formula & case & functional & remark & result \\
\hline
amorphous-phase InGaZnO4 & O atom (bonded to 2 In and 1 Zn; 3.60 Å from the defect) at an O vacancy holding one H (charge +1; as H on metal; the missing O was bonded to 3 In and 1 Ga; nearest metals Ga at 1.9 Å, In at 2.2 Å, In at 2.4 Å, In at 2.6 Å and Ga at 3.6 Å) & LAK on r2SCAN geometries & such values missed their lab check; a learned potential made the glass & quadrupole coupling C_Q of ¹⁷O 3.46 MHz \\
amorphous indium gallium zinc oxide with an atomic ratio of In:Ga:Zn = 2:1:1 & O atom (bonded to 3 In and 1 Ga at 2.10 to 2.25 Å), defect-free, quenched sample 2 & HSE06 on r2SCAN geometries & such values missed their lab check; a learned potential made the glass & quadrupole coupling C_Q of ¹⁷O 2.05 MHz \\
amorphous In-Ga-Zn oxide (In:Ga:Zn = 1:3:2) & O atom (bonded to 1 In, 1 Ga and 1 Zn at 1.87 to 2.05 Å), defect-free, quenched sample 7 & r2SCAN with semicore states & such values missed their lab check; a learned potential made the glass & quadrupole coupling C_Q of ¹⁷O 3.54 MHz \\
amorphous indium gallium zinc oxide with an atomic ratio of In:Ga:Zn = 4:2:3 & O atom (bonded to 3 In; 3.50 Å from the defect) at an O vacancy holding one H (charge +1; as H on metal; the missing O was bonded to 1 In, 1 Ga and 2 Zn; nearest metals Zn at 1.8 Å, Zn at 2.1 Å, In at 2.5 Å, Ga at 2.9 Å and Zn at 3.4 Å) & r²SCAN & such values missed their lab check; a learned potential made the glass & quadrupole coupling C_Q of ¹⁷O 5.71 MHz; field-gradient asymmetry η 0.25 \\